Computed values

bare InP(110) surface, reaction Mg (adatom) + In (top layer) → Mg (top layer) + In (adatom) (incorporation of an adatom), lateral cell area of 1.47 nm²
functional: ωB97M-V//r2SCAN+rVV10
remark: not checked against measurements
incorporation energy (negative if favourable): -0.74 eV

TMS-functionalized amorphous SiO$_2$ with 2.1 O-TMS groups/nm² and 2.1 OH groups/nm², etch step (*O)3Si(OH) + HF(g) + HF(g) → (*O)3SiF + HF(g) + H2O(g) (HF replacing OH, with a second HF as the proton's relay), at the Si atom initially coordinated to four O atoms at 1.60, 1.61, 1.62 and 1.65 Å, breaking the 1.62 Å bond, 1.45 nm² supercell
functional: RPBE//r2SCAN+rVV10
remark: r2SCAN+rVV10 missed its lab check on barriers; one patch of a glass that a learned potential made; one site of one small amorphous model
activation barrier relative to the adsorbed reactants: 0.97 eV
transition-state energy relative to the separated reactants: 0.66 eV
reverse barrier from the adsorbed products: 0.64 eV
effective barrier (largest energy rise from an earlier to a later state along the pathway, including desorption): 0.97 eV

polar orthorhombic (Pca21) Hf$_{0.5}$Zr$_{0.5}$O$_2$ with Ce on 12.5% of the cation sites, (001)-oriented film at 0% epitaxial strain, biaxial, one Hf$_{14}$Zr$_{14}$Ce$_4$O$_{64}$ special quasirandom structure, uniform switching through the Pbcm phase, oxygen ions passing through the cation planes
functional: LDA
remark: not checked against measurements
ferroelectric switching barrier: 149.2 meV per formula unit
ΔE between final and initial polarization states, E$_{final}$ − E$_{initial}$, with dopants kept on their original sites: 0.1 meV per formula unit
spontaneous polarization P$_s$ (half the switched charge along c): 71.8 μC/cm²

vapor-phase conversion of IrH(PF$_3$)$_3$ into IrH$_2$(CH$_3$O)(PF$_3$)$_3$ via CH$_3$OH oxidative addition
functional: PBE0-D3(BJ)//ωB97X-D3(BJ)
remark: the same calculation in ωB97M-V missed its lab check on activation energies; the saddle lies below the product; strong spin-orbit coupling is left out
298 K activation enthalpy for the singlet channel measured from the separated-reactant asymptote: 86.6 kJ mol⁻¹

reaction H$_2$* → 2 H* on Al-precovered (14.9 nm⁻²), Al-terminated RuAl(100), lateral cell area: 1.07 nm²
functional: rev-vdW-DF2
remark: this method missed its lab check on clean surfaces' barriers; the layer is metastable
forward activation barrier from the adsorbed reactant: 0.64 eV
reverse activation energy relative to the separately adsorbed products: 0.90 eV
E$_{TS}$ − E(gas-phase reactant): 0.58 eV
E$_{TS}$(covered) − E$_{TS}$(clean), both relative to the gas phase: -0.22 eV

amorphous InGaZnO$_4$ capped with amorphous HfO$_2$, Zn atom (bonded to 4 O at 1.90 to 2.05 Å; 3.6 Å from the defect's centre; 1.2 Å into the amorphous HfO2 from the interface) at an O vacancy (charge 0; 2.4 Å into the amorphous InGaZnO4 from the interface) in a stack
functional: r2SCAN ΔSCF on HSE06 geometries
remark: atoms' shifts narrowly missed their lab check; one small model of the interface; includes a wider rearrangement of the stack; atoms move off their sites; the band offset between the layers probably has the wrong sign
Zn 2p core-electron binding energy shift (ΔCEBE), zeroed at the interior average of the amorphous InGaZnO$_4$ film without the defect: -0.27 eV

outward hopping of H atoms at the CoSi$_2$(110) surface with Co/Si termination, at 9.9 H nm⁻² (8 in the cell), for the most weakly bound atom with the others left on the surface: lowest-energy site down to 2.15 Å → lowest-energy surface site, tunneling ignored
functional: BEEF-vdW + harmonic transition-state theory on rescaled rev-vdW-DF2 geometries and vibrations
remark: not checked against measurements; rough, as the saddle is mainly a motion of other atoms; the saddle leads to a state with another adatom moved
log10 k (k in s⁻¹) at 200 °C: 11.9
log10 k (k in s⁻¹) at 300 °C: 12.2
log10 k (k in s⁻¹) at 400 °C: 12.3

a-In-Zn-O (cation ratio In:Zn = 1:5), O atom (bonded to 4 Zn at 1.92 to 2.18 Å), quenched, defect-free, sample ID 5
functional: HSE06 on r2SCAN geometries
remark: such values missed their lab check; a learned potential made the glass
electric quadrupole coupling constant C_Q of the O-17 nucleus: 5.30 MHz

monoclinic ZrO$_2$ (P2$_1$/c, monoclinic), Zr-site Mg paired with Zr-site Ti, charge -1, spin 1/2, about C1 symmetry, nucleus: Zr with 7 O at 2.03 to 2.26 Å, 2.21 Å from the atom with the most spin
functional: DD-PBE0 on HSE06 geometries
remark: this charge is never the stable one; the isotropic part is numerically unsure by about 3 MHz; the isotropic part lacks core polarization
isotropic component of the ⁹¹Zr hyperfine tensor: 10.5 MHz

amorphous In-Ga-Zn oxide (In:Ga:Zn = 1:2:1), O atom (bonded to 1 In, 2 Ga and 1 Zn; 3.21 Å from the defect) at interstitial H (charge -1; as a hydroxyl; nearest metals Ga at 2.4 Å, Zn at 2.6 Å, In at 3.0 Å, Ga at 3.1 Å and Ga at 3.5 Å)
functional: LAK on r2SCAN geometries
remark: such values missed their lab check; a learned potential made the glass; it may ionize in a larger cell; metals trap two of the electrons, and in HSE06 such forms are almost never as stable as charge +1
electric quadrupole coupling constant C_Q of the O-17 nucleus: 4.35 MHz

In on Hf's site near the interface of amorphous HfO2 on amorphous InGa3Zn2O8, 5.7 Å into the amorphous HfO2 from interface 1, at a site bonded to 7 O
functional: r²SCAN
remark: one site in one model; involves a charge at which the stack's own anions bond to each other; the same calculation in HSE06 missed its lab check
U_eff (q = 0): -0.38 eV

the aqueous cleavage of the Si-O bond of Si(CH=CH2)(CH3)2-OSiH3 (a cluster model of a silylated oxide or low-k film) by OH⁻, 3 further explicit waters, etchant at 1 mol/L, associative path
functional: LC-ωPBE-D3(BJ)/SMD//B3LYP-D4
remark: this method missed its lab check
ΔG‡ at 25 °C (maximum rise in G from the reactants or any prior minimum): 71.0 kJ mol⁻¹
log10 of the pseudo-first-order Eyring rate constant per bond in s⁻¹ at 25 °C and 1 mol/L etchant: 0.3

fluorinated alpha-Al$_2$O$_3$(0001), 10.2 F/nm², ligand transfer F* + HCl → Cl* + HF, which hands Cl to a top Al atom (originally bonded to 2 O and 2 F), A = 1.37 nm² per surface cell
functional: r2SCAN+rVV10
remark: this method missed its lab check on barriers; a more strongly bound state lies off this path; no saddle was found; the starting site has a lower form
overall activation energy with desorption included, taken as the largest climb from any state to a later one: 0.65 eV

HCl adsorbed on Si-terminated NiSi2(111) precovered with 8.7 Cl per nm², 1.15 nm² cell
functional: rev-vdW-DF2
remark: the surface itself rearranges
d(Cl–H) in the adsorbate: 1.29 Å

ZrSiO$_4$ (amorphous), reaction Si-O + NH3 → Si-NH2 + H-O of one molecule with one Si-O bond, one typical bond, r(Si–O) = 1.68 Å, CN(attacked Si) = 4 O, CN(leaving O) = 2 Si + 1 Zr, θ at O = 87°, 123° relative to the bond
functional: r2SCAN on r2SCAN+rVV10 geometries
remark: barely checked against measurements; a learned potential made the glass; other bonds change too; probably about 0.2 eV too low, to judge by coupled cluster on molecules; the search is unsure in glasses with a metal; the highest of 3 saddles; includes the molecule's move from another atom, where it may react more easily; a higher saddle may lie on the way
barrier height from the molecule's lowest-energy configuration adjacent to the bond: 2.50 eV

Si–Si bond-breaking reaction in H2O solution between the NH$_2$O⁻ anion and an edge SiH$_2$-Si unit of the H-saturated Si10 cage representing a silicon (100) facet, explicit solvation by 3 further H2O, 1 mol dm⁻³ etchant, by an associative mechanism
functional: ωB97M-V/C-PCM//B3LYP-D4
remark: this method missed its lab check
ΔG‡ at 25 °C (maximum rise in G from the reactants or any prior minimum): 48.1 kJ mol⁻¹
log10 of the pseudo-first-order Eyring rate constant per bond in s⁻¹ at 25 °C and 1 mol/L etchant: 4.4

nonpolar Pbcn phase of HfO$_2$ with 3.12% cation-site La and 1.56% anion-site H substitution, stress-free, Hf$_{31}$LaO$_{63}$H SQS supercell, one configuration
functional: r2SCAN+rVV10
remark: not checked against measurements
energy relative to the polar orthorhombic Pca2_1 phase: 67.1 meV per formula unit

bare MgO(100), surface Mg atom (bonded to 4 O, and to F of the adsorbate; level with the adsorbate-free surface's top heavy atom; one of 3 alike) beside reacted XeF2 (split into Xe (with no bond to the surface) and 2 × F (on Mg)), coverage 0.71 per nm²
functional: PBEsol ΔSCF on r2SCAN+rVV10 geometries
remark: its lab check passed, but had no case like this; its calibration, in a metal, may not carry over; other products may be lower
Mg 2p3/2 core ionization energy (relative to the vacuum level of the surface with no adsorbate, calibrated using one experimental peak): 54.09 eV

a-In-Ga-O (cation ratio In:Ga = 1:1), O atom (bonded to 4 In at 2.12 to 2.21 Å), quenched, defect-free, sample ID 5
functional: HSE06 on r2SCAN geometries
remark: such values missed their lab check; a learned potential made the glass
electric quadrupole coupling constant C_Q of the O-17 nucleus: 1.56 MHz

2H-WSe2 (P63/mmc), vacancy of W next to interstitial H, 2H polytype, at the measured lattice, charge -2, Cs but nearly C2v symmetry
functional: RPBE
mean H–W distance (defect H to 2 W neighbours): 1.877 Å

HCOOH* dissociation to COOH* + H* on Cl/Mo(321) with 7.2 Cl atoms/nm², lateral cell area: 1.11 nm²
functional: rev-vdW-DF2
remark: the barrier may be too high, as the path starts above the reactants' lowest state
C-H bond length in the transition state (breaking bond): 1.29 Å
imaginary frequency of the transition state (magnitude, rigid slab): 80 cm⁻¹
transition-state net Bader charge of the adsorbate: -0.71 e
ΔZPE‡ (forward): -0.07 eV

vapor-phase conversion of RhCl3 to Rh((CH3)3CNH)Cl2 by protonolysis with (CH3)3CNH2 (byproduct HCl)
functional: PW6B95-D3(BJ)//ωB97X-D3(BJ)
remark: the same calculation in ωB97M-V missed its lab check on activation energies; a ground state's spin is unsure
H(TS) − H(separated reactants) at 298 K on the triplet (S = 1) surface: -7.0 kJ mol⁻¹

the reaction H2* → 2 H* on Al-terminated Al3Ta(110) precovered with 15.8 Ta per nm², 1.4 nm² cell
functional: optB88-vdW//rev-vdW-DF2
remark: the same calculation in rev-vdW-DF2 missed its lab check on clean surfaces' barriers; an adsorbed state may be short-lived; it may split as it lands
forward activation barrier from the adsorbed reactant: 0.04 eV

Ni(tmeda)Cl2 adsorbed on Al-terminated NiAl(100), tmeda: tetramethylethylenediamine
functional: detailed balance with unit sticking on optB88-vdW//rev-vdW-DF2
remark: the same calculation in rev-vdW-DF2 missed its lab check on binding energies; some starts fell apart, so it may be short-lived
common logarithm of the desorption rate coefficient k$_{des}$ in s⁻¹ at 200 °C: -38.3
common logarithm of the desorption rate coefficient k$_{des}$ in s⁻¹ at 300 °C: -28.6
common logarithm of the desorption rate coefficient k$_{des}$ in s⁻¹ at 400 °C: -21.8